formula & case & functional & remark & result \\
\hline
wurtzite AlN doped with 4.17% B on the cation sites & (0001) film, 0% biaxial strain, Al$_{46}$B$_2$N$_{48}$ SQS cell, homogeneous polarization switching via the h-BN-like structure & DFT-LDA & the same calculation in r2SCAN+rVV10 missed its lab check; real films switch at far lower fields & intrinsic coercive field from the maximum slope of the switching path, forward 36.5 MV/cm; intrinsic coercive field from the maximum slope of the switching path, backward 36.5 MV/cm \\
In-site-doped InGaZnO$_4$ (R3m, Ta/(Ta + In) = 6.25 at.%, N_Ta = 7.7×10²⁰ cm⁻³) & crystalline, Ga and Zn in distinct layers, ordered neutral dopants, lattice constants fixed at pristine r2SCAN values, SOC neglected & TASK on r2SCAN geometries & not checked against measurements & electron–dopant scattering potential (rms matrix element × cell volume) for states 0.60 Å⁻¹ apart and 1.09 eV from the band edge 27 eV Å³ \\
CH$_3$OH adsorbed on Rh(111) already carrying 7.0 Cl adatoms per square nanometre & slab cell with a surface area of 1.01 nm² & optB88-vdW//rev-vdW-DF2 & the same calculation in rev-vdW-DF2 missed its lab check on clean surfaces & E$_{ads}$ (negative if bound) -0.55 eV; ΔE$_{ads}$ relative to the clean surface (positive = weaker adsorption) 0.14 eV \\
amorphous In-Zn-O with In:Zn = 2:1 & In atom (with a share of the trapped electrons; neighbours O at 2.10, 2.17, 2.20, 2.22 and 2.28 Å; nearest metal In at 2.94 Å; 3.91 Å from the defect) at interstitial H (charge -1; as a hydroxyl; nearest metals In at 2.6 Å, Zn at 2.7 Å, In at 2.7 Å, In at 2.7 Å and Zn at 2.8 Å) & LAK on r2SCAN geometries & such values missed their lab check, which had only other elements; a learned potential made the glass; it may ionize in a larger cell; metals trap two of the electrons, and in HSE06 such forms are almost never as stable as charge +1; the sign means little, as η is near 1 & ¹¹⁵In quadrupolar coupling constant C_Q -150 MHz; η (EFG) 0.94 \\